a-HfO2-coated MoS2 monolayer, Hf atom (bonded to 5 O at 2.03 to 2.27 Å and 1 S at 2.48 Å; 2.0 Å from the defect's centre; 2.2 Å into the amorphous HfO2 from the interface) at an O vacancy (charge 0; 1.1 Å into the amorphous HfO2 from the interface) in a stack; PBEsol ΔSCF on HSE06+D3(BJ) geometries (remark: atoms' shifts narrowly missed their lab check; one small model of the interface; includes a wider rearrangement of the stack; atoms move off their sites; the frozen core made Hf's shifts 21% too large in test molecules); Hf 4f BE shift (reference: mean peak position inside the amorphous HfO2, defect absent) -0.13 eV; initial-state Hf 4f CLS vs. the mean line of the defect-free a-HfO2 interior 0.12 eV; final-state shift ΔEFS(Hf 4f) vs. the mean line inside a-HfO2 without the defect -0.25 eV